{"compound": "Zr3Ta2CN4", "space_group": "Amm2", "method": "PET-OMat-S (machine-learned potential)", "remark": "without LO-TO splitting", "ω_max(Γ) [1/cm]": 572}